compound & space group & functional & result \\
\hline
CaCdMnF$_6$ & P4$_2$nm, #102 & r²SCAN+U & energy above hull 47 meV/atom; density 4.03 g/cm³ \\
La$_3$ZrP$_5$ & P6$_3$/mcm, #193 & r²SCAN & electrons per atom (filled shells, La 5d) 2.0; electrons per atom (filled shells, La 4f) 0.2; band centre from the Fermi level (filled shells, La 4f) -1.50 eV; electrons per atom (filled shells, Zr 4d) 2.9; electrons per atom (filled shells, P 3p) 3.7; band centre from the Fermi level (filled shells, P 3p) -2.23 eV \\